[DFT-PBE] tetragonal lead titanate (P4mm, tetragonal): lattice constant a = 3.837 Å, unit cell dimension c = 4.766 Å, density = 7.172 g/cm^3, ⟨dNN⟩ = 1.990 Å, minimum first-shell distance around Ti = 1.743 Å, longest Ti–neighbour distance in the first coordination sphere = 1.743 Å [experimental value: a = 3.902, c = 4.147 Å (tetragonal), density 7.82 g/cm³ (macedonite, tetragonal perovskite)]
[DFT-PBE] K2AuInI6 (P4/mmm), at 2 GPa: cell volume per atom = 38.9 Å³ per atom
[DFT-PBEsol] Cd4SeS3 (P4/mmm) (remark: doubtful): density of states N(E) averaged over approximately EF ± 0.2 eV = 0.083 states/eV per atom
[DFT-r2SCAN] TiTa2CN2 (P-6m2) (remark: doubtful): cell volume per atom = 10.8 Å³ per atom
[r2SCAN+rVV10] alpha-SnO (P4/nmm), +1.5% biaxial strain in the (001) plane (remark: doubtful: it includes the strain energy of another functional's geometry): energy difference ΔE with respect to the unstrained lattice = 13.20 meV/atom
[DFT-PBEsol] monoclinic Ag₉CuIn₂Sn₄ (Cm, monoclinic) (remark: doubtful): longest Cu–neighbour distance in the first coordination sphere = 3.323 Å
[DFT-PBEsol] B2 AuZn (Pm3̄m, cubic), under 12 GPa pressure (remark: without LO-TO splitting): highest Γ-point phonon frequency = 177 cm^-1
[EAM (force field)] rhombohedral CoCu₂Al₂ (R3m, rhombohedral), +2% (0001) biaxial strain: cell volume per atom = 13.9 Å³ per atom
[LAK] ordered Sb₂Se₁.₅Te₁.₅, two-dimensional (2D) nanosheet, +1.5% in-plane biaxial strain: electron band mass = 0.14 m_0
[DFT-PBE] tetragonal Y₂ScAlO₆ (I4/m, tetragonal), under 4 GPa pressure (remark: doubtful): hole effective mass (harmonic mean over directions) = 1.064 m_0
[TPSS] C15 CaIr2 (Fd-3m) (remark: doubtful: it includes the strain energy of another functional's geometry): E_form = -0.37 eV atom⁻¹
[DFT-PBEsol] monoclinic TiVSiGe (Pm, monoclinic): E_form = -0.42 eV atom⁻¹
[RPBE] trigonal TaSiC₂ (P3m1, trigonal), P3m1-ordered, unlike-pair fraction 12%: density of states N(E) averaged over approximately EF ± 0.4 eV = 0.216 states/eV per atom
[DFT-PBE] rhombohedral lithium nitrate (R3m, rhombohedral): electron band mass = 2.62 m_0
[DFT (LDA)] trigonal ordered In₀.₇₅Ga₀.₂₅Se (P3m1, trigonal), uniaxial strain ε = +0.5% along [0001] (remark: doubtful: the gap is so narrow that the bands may be inverted): hole effective mass (harmonic mean over directions) = 0.103 m_0
[DFT-PBEsol] tetragonal hafnium diselenide (I4̄2d, tetragonal): calculated band gap = 1.61 eV [experimental value: HfSe2 (phase not stated): band gap 1.13 eV (indirect, bulk)]
[GFN1-xTB (tight binding)] orthorhombic ordered Sn₀.₅Ge₀.₅ (Pmma, orthorhombic), [100], [010] shear strain component = +0.75%: energy difference ΔE with respect to the unstrained lattice = 0.104 meV/atom, stress in shear = 0.145 GPa
[DFT-r2SCAN] monoclinic Mn₃Fe₄CdO₁₂ (C2/m, monoclinic): largest atomic spin magnetic moment = 3.960 μ_B
[DFT-r2SCAN] Lu (P63/mmc) (remark: without LO-TO splitting): highest Γ-point phonon frequency = 127 cm^-1
[DFT (LDA)] cubic AlRe₃ (Fm3̄m, cubic): E_form = 0.02 eV atom⁻¹
[DFT (LDA)] Cu2AlGaO4 (P-3m1): electron band mass = 0.55 m_0
[DFT-PBEsol] Cd6SSe5 (P3m1): calculated band gap = 0.56 eV
[DFT-PBE] cubic Re₂Co₂₁B₆ (Fm3̄m, cubic): largest atomic spin magnetic moment = 1.710 μ_B
[GW (G0W0 from PBE)] tetragonal scandium tantalate (P4̄m2, tetragonal), lattice fixed to that of LuTaO₄: calculated band gap = 3.99 eV